First-principles data

crystal & space group & functional & density of electronic states g(E) within roughly 0.2 eV on either side of the Fermi level [states/eV per atom] & Young's modulus (Voigt–Reuss–Hill average) [GPa] & elastic tensor component C11 [GPa] & elastic tensor component C12 [GPa] & elastic tensor component C13 [GPa] & elastic tensor component C33 [GPa] \\
\hline
Zr4MnPd3 & P4/mmm, #123 & DFT (PBEsol) & 0.896 & 85.84 & 181.9 & 121.0 & 151.7 & 191.1 \\